DFT results

We ran GGA-PBEsol on a free-standing (10-10) slab, 1.7 nm thick, of cobalt (P6_3/mmc, #194) (16 atomic planes, top and bottom Co-terminated and truncated 0.71 Å above the next plane, [1-210] transport at 300 K) (remark: not checked against measurements) and found that its ballistic conductance per unit width at E − EF = -0.2 eV is 24.8 G₀/nm, its ballistic conductance per unit width at E − EF = -0.1 eV is 24.8 G₀/nm, its ballistic conductance per unit width at E − EF = +0.1 eV is 25.4 G₀/nm and its ballistic conductance per unit width at E − EF = +0.2 eV is 25.9 G₀/nm.